monoclinic Hg₂Cd₂SeTe₃ (Pm)
functional: HSEsol
calculated gap between filled and empty levels: 0.153 eV

orthorhombic Sc₅AsSe₄ (Immm)
functional: r²SCAN
lattice constant a: 3.869 Å
lattice constant b: 5.453 Å
lattice constant c: 19.35 Å

monoclinic FeBaN₃ (010) surface (C2/m), 6.6 Å film
functional: r²SCAN
remark: doubtful
density of states within about 0.2 eV of the Fermi level: 0.124 states/eV per atom
spin polarisation near the Fermi level: 19.72 %
largest spin moment on one atom: 1.461 μB

rhombohedral Al₃AgNi (R3m), neutral antisite nickel on the aluminum sublattice (Ni(Al)) (next to 3 Ni), 35-atom cell
functional: r²SCAN
density of states within about 0.4 eV of the Fermi level: 0.505 states/eV per atom

cubic InPd₂Zr (110) surface (Fm3̄m), 4.6 Å film
functional: r²SCAN
work function: 4.11 eV

hexagonal YH₂Cl (P6/mmm)
functional: PET-MAD-S 1.6 (machine-learned potential)
volume: 16.9 Å³ per atom

Mg6Se2STe3 (P31m)
functional: r²SCAN
remark: doubtful
hole mass (harmonic mean over directions): 0.521 m_e

tetragonal CoCr₂B₂ (P4/mbm), neutral vacant cobalt site (Va(Co)), 40-atom cell
functional: HISS
remark: doubtful: the cells may be in different spin or electronic states, so their differences needn't come from the stated change
density of states within about 0.4 eV of the Fermi level: 0.098 states/eV per atom
spin polarisation near the Fermi level: -54.07 %
net spin moment of the cell: 38.83 μB
largest spin moment on one atom: 2.217 μB

tetragonal HfSc₄Mg₃ (110) surface (P4/mmm), 11.4 Å film
functional: GGA-PBEsol
density of states within about 0.2 eV of the Fermi level: 1.430 states/eV per atom

RhCo (P2/m)
functional: GGA-PBEsol
lattice constant a: 4.412 Å
lattice constant b: 2.612 Å
lattice constant c: 6.308 Å
density: 11.09 g/cm³
mean distance to the nearest neighbour: 2.522 Å
β of the conventional cell: 91.29 °

hexagonal ordered Mg₀.₆₂₅Zn₀.₃₇₅ (P6₃/mcm), neutral hydrogen in an interstitial position (Hᵢ), 32-atom cell
functional: GGA-PBEsol
density of states within about 0.4 eV of the Fermi level: 0.335 states/eV per atom

tetragonal Ir₂Nb₂Mg (100) surface (P4/mbm), 7.6 Å film
functional: r²SCAN
work function: 4.19 eV

rhombohedral Bi, substitutional yttrium (Y(Bi)), 1 in 32
functional: vdW-DF3-opt2
remark: doubtful
density of states within about 0.4 eV of the Fermi level: 0.251 states/eV per atom

rhombohedral Cd₄MgSe₂Te₃ (112̄0) surface (R3m), 8.9 Å film
functional: LDA
ionization potential: 5.66 eV

monoclinic Sb₃AsTe₃ (C2/m), neutral vacant tellurium site (Va(Te)) (site 2 of 3), 42-atom cell
functional: HSE12s
density of states within about 0.4 eV of the Fermi level: 0.195 states/eV per atom

tetragonal Ag₂Au₄Ca (I4/mmm), neutral interstitial silver (Agᵢ), 28-atom cell
functional: r²SCAN+D3(BJ)
density of states within about 0.4 eV of the Fermi level: 0.284 states/eV per atom